formula & space group & case & theory & result \\
\hline
TiSiO4 & Pnc2 & - & DFT (PBEsol) & computed VBM–CBM gap 2.18 eV \\
SbAl3N4 & P-43m & - & PW91 & computed VBM–CBM gap 0.00 eV \\
MgCrPBr & Pmm2 & applied [010]–[001] shear of +1.5% & revPBE & DOS within ~0.2 eV of E$_{F}$ 0.404 states/eV per atom; mean Fermi speed 2.768 10⁵ m/s; spin polarization near the Fermi level 100 %; maximum local spin moment 3.334 Bohr magnetons \\
HfVN$_{2}$ & P-6m2 & - & PET-OMAD-S (machine-learned potential) & G$_{Hill}$ 141.8 GPa; Young's modulus (Voigt–Reuss–Hill average) 363.0 GPa; elastic stiffness constant C$_{11}$ 488.5 GPa; elastic stiffness constant C$_{12}$ 171.2 GPa; elastic stiffness constant C$_{13}$ 157.8 GPa; elastic stiffness constant C$_{33}$ 524.4 GPa \\
TiMoN2 & P4/mmm & on the lattice of TiNbN2 & DFT (PBEsol) & average nearest-neighbor distance ⟨d$_{NN}$⟩ 2.146 Å; average Mo-site bond length (6 nearest neighbors) 2.151 Å \\
SnSi$_{4}$C$_{5}$ & I-4m2 & biaxially strained by +0.75% in the (001) plane & GFN1-xTB (tight binding) & strain energy 1.402 meV/atom; average in-plane stress (tensile positive) 2.542 GPa \\
GaB$_{2}$N$_{2}$P & Amm2 & - & rVV10 & V/N 13.5 A^3/atom \\
Ir$_{2}$PtNiSi$_{4}$ & Pm & biaxially strained by -3% in the (001) plane & DFT (PBEsol) & DOS within ~0.2 eV of E$_{F}$ 0.206 states/eV per atom; strain energy 30.75 meV/atom; average in-plane stress (tensile positive) -12.15 GPa \\